Computed values

r²SCAN run on cubic perovskite RuBaO3 (Pm-3m) finished: rigidity modulus = 100 GPa, Young's modulus = 252 GPa
r²SCAN+U run on V2MnLi6O6 (P-3m1) finished: rigidity modulus = 80 GPa, Young's modulus = 197 GPa
r²SCAN run on V6Ti7N12 (R-3) finished: rigidity modulus = 187 GPa, Young's modulus = 440 GPa
r²SCAN+U run on lithiophilite (MnLiPO4) finished: rigidity modulus = 46 GPa, Young's modulus = 119 GPa
r²SCAN run on Be7MgS8 (C2) finished: rigidity modulus = 57 GPa, Young's modulus = 142 GPa
r²SCAN+rVV10 run on Zn4P2S (P4_32_12) finished: rigidity modulus = 39 GPa, Young's modulus = 100 GPa
r²SCAN+U run on In3Fe3CoO10 (R3m) finished: rigidity modulus = 66 GPa, Young's modulus = 177 GPa
r²SCAN+U run on Co4Fe8V3O30P3 (C2) finished: rigidity modulus = 60 GPa, Young's modulus = 158 GPa
r²SCAN+U run on LiMnF4 (C2/m) finished: rigidity modulus = 34 GPa, Young's modulus = 88 GPa
r²SCAN run on VAs (Cmcm) finished: rigidity modulus = 79 GPa, Young's modulus = 191 GPa
r²SCAN run on Pd12Co3Ti4Sc (R3m) finished: rigidity modulus = 82 GPa, Young's modulus = 215 GPa
r²SCAN run on CrNbAs2 (P-3m1) finished: rigidity modulus = 77 GPa, Young's modulus = 191 GPa